ZrO2 (zirconium(IV) oxide), (100)-oriented film, about 9 Å thick, with Hf for the outermost Zr / PBE / electron affinity 2.08 eV
LaRu3B2 in P6/mmm, Y substituting for La, 16.7% Y / PBE / lattice constant a 5.587 Å / lattice constant c 3.028 Å / mean distance from the doped site to its 20 nearest neighbours 3.154 Å / change in volume per atom -0.540 %
PtNiGeSi in Pmn21, (100) surface, 5.2 Å film / RPBE (remark: doubtful: it includes the strain energy of another functional's geometry) / surface energy 1.36 J/m2
trigonal ZnSiN2 (zinc silicon nitride) in P3m1, (11-20) slab, 6.1 Å film / PBEsol+D3(BJ) (remark: doubtful: it includes the strain energy of another functional's geometry) / surface energy 1.64 J/m2
SnGeO4 in I-4m2, (100) surface, 5.9 Å film / RPBE (remark: doubtful: it includes the strain energy of another functional's geometry) / surface energy 0.56 J/m2
Ti3Co20B6 in Fm-3m, neutral Co interstitial, 29-atom cell / AM05 / density of states within about 0.4 eV of the Fermi level 1.111 states/eV per atom / spin polarisation near the Fermi level -46.96 % / net spin moment of the cell 16.36 μB / largest spin moment on one atom 1.460 μB
HfO2 in C2/m, (100) surface, 12.6 Å film / PBE / surface energy 1.58 J/m2
monoclinic AlIn3BP5 in Cm / vdW-DF-C09 / volume 21.5 Å³/atom
trigonal In2GaAl3P6 in P31m / SevenNet-0 (machine-learned potential) / volume 22.5 Å³/atom
tetragonal ordered Ba0.5Sr0.5TiO3 in P4mm, neutral O vacancy defect (Vac_O) (site 4 of 4), 30-atom cell / PBE / largest shift of a host atom 0.263 Å
monoclinic BeHgZnTe3 in Cm, (010) slab, 4.3 Å film / HSE06@PBE / ionization potential 5.80 eV
anti-CdCl2-type dicesium oxide, (11-20) slab, 8.2 Å film / r2SCAN / mean distance to the nearest neighbour 2.656 Å / distance between the film's outermost nuclei 6.701 Å / shortest distance between two atoms 2.597 Å